GeVO4 (space group I41md) | hybrid DFT (HSE06) | computed minimum direct band gap 2.88 eV
NaAl(CO₃)(OH)₂ (space group No. 74) | DFT (r2SCAN) | computed minimum direct band gap 5.99 eV
BaYCr₂O₈ (space group No. 5) | hybrid DFT (HSE06) | computed minimum direct band gap 1.79 eV
C₂H₅K₂NO₅S₂ (space group No. 14) | hybrid DFT (HSE06) | computed minimum direct band gap 5.64 eV | computed Eg^SOC 5.59 eV
K₃Y₂PuS₆ (space group No. 12) | r2SCAN+rVV10 | computed minimum direct band gap 0.98 eV | computed Eg^SOC 0.85 eV
CeTh₂N₄ (space group No. 55) | hybrid DFT (HSE06) | computed minimum direct band gap 2.51 eV | computed Eg^SOC 1.72 eV | computed lowest direct bandgap including spin-orbit interaction 2.47 eV
CaAgCu2F8 (space group I-4) | hybrid DFT (HSE06) | computed minimum direct band gap 2.39 eV
Cs₂CrH₅ (space group No. 123) | hybrid DFT (HSE06) | computed minimum direct band gap 3.61 eV